Simulation summary

Q: What does rev-vdW-DF2 give for H2* on CsCl-structured RuSi(110), Ru/Si-terminated, precovered with 6.2 P nm⁻² (A = 0.97 nm²)?
A: The intramolecular H–H bond length of the adsorbed species is 0.75 Å.